We ran r²SCAN on NaPuF₄ (P4/mmm) and found that its nearest-neighbour bond length d(Pu–F) is 2.38 angstrom and its nearest-neighbour bond length d(Na–F) is 2.44 angstrom. We ran r²SCAN on BaPdPuO6 (P-31c) and found that its nearest-neighbour bond length d(Pd–O) is 2.01 angstrom, its nearest-neighbour bond length d(Pu–O) is 2.06 angstrom and its nearest-neighbour bond length d(Ba–O) is 2.67 angstrom. When YRhBi (F4̄3m) is calculated with r²SCAN, the nearest-neighbour bond length d(Rh–Bi) is 2.87 angstrom and the nearest-neighbour bond length d(Y–Rh) is 2.87 angstrom. When Ca3Cu2In3 (C2/m) is calculated with r²SCAN, the nearest-neighbour spacing d(Cu–Cu) is 2.60 angstrom, the nearest-neighbour bond length d(Cu–In) is 2.63 angstrom, the nearest-neighbour bond length d(Ca–Cu) is 2.80 angstrom and the nearest-neighbour bond length d(Ca–In) is 3.24 angstrom. When Cs2CeO3 (Cmc21) is calculated with r²SCAN, the nearest-neighbour bond length d(Ce–O) is 2.03 angstrom and the nearest-neighbour bond length d(Cs–O) is 2.98 angstrom. We ran r²SCAN on TiV₂Pd (Ama2) and found that its nearest-neighbour spacing d(V–V) is 2.42 angstrom, its nearest-neighbour bond length d(Ti–V) is 2.46 angstrom and its nearest-neighbour bond length d(Ti–Pd) is 2.70 angstrom. When Ti5RhZn4 (P4/mmm) is calculated with r²SCAN, the nearest-neighbour bond length d(Ti–Rh) is 2.67 angstrom and the nearest-neighbour bond length d(Ti–Zn) is 2.70 angstrom. When Ca₂CoTaO₆ (P2₁/m) is calculated with r2SCAN+U, the nearest-neighbour bond length d(Co–O) is 1.96 angstrom, the nearest-neighbour bond length d(Ta–O) is 1.97 angstrom and the nearest-neighbour bond length d(Ca–O) is 2.32 angstrom. We ran r²SCAN on Mg₂Ag₈Zn (Imm2) and found that its nearest-neighbour bond length d(Mg–Ag) is 2.72 angstrom, its nearest-neighbour bond length d(Ag–Zn) is 2.75 angstrom and its nearest-neighbour spacing d(Ag–Ag) is 2.78 angstrom. When MnPd₃Cu₃ (P6₃/m) is calculated with r²SCAN, the nearest-neighbour bond length d(Mn–Pd) is 2.57 angstrom and the nearest-neighbour bond length d(Pd–Cu) is 2.57 angstrom. When Au₂NiAl (P4mm) is calculated with r²SCAN, the nearest-neighbour bond length d(Ni–Al) is 2.43 angstrom, the nearest-neighbour bond length d(Au–Ni) is 2.69 angstrom and the nearest-neighbour bond length d(Au–Al) is 2.70 angstrom. We ran r²SCAN on MoSi (P2₁3) and found that its nearest-neighbour bond length d(Mo–Si) is 2.43 angstrom. We ran r²SCAN on ThGeN (P21/m) and found that its nearest-neighbour bond length d(Th–N) is 2.34 angstrom and its nearest-neighbour spacing d(Ge–Ge) is 2.44 angstrom. When AgTi2S4 (C2/m) is calculated with r²SCAN, the nearest-neighbour bond length d(Ti–S) is 2.43 angstrom and the nearest-neighbour bond length d(Ag–S) is 2.64 angstrom. When K₂PdBr₄F₂ (C2/m) is calculated with r2SCAN+rVV10, the nearest-neighbour bond length d(Pd–F) is 1.95 angstrom, the nearest-neighbour bond length d(Pd–Br) is 2.47 angstrom and the nearest-neighbour bond length d(K–F) is 2.66 angstrom. When Sr₂Cu₄AgAs₃ (P4̄m2) is calculated with r²SCAN, the nearest-neighbour bond length d(Cu–As) is 2.40 angstrom, the nearest-neighbour bond length d(Cu–Ag) is 2.54 angstrom and the nearest-neighbour bond length d(Sr–As) is 3.24 angstrom.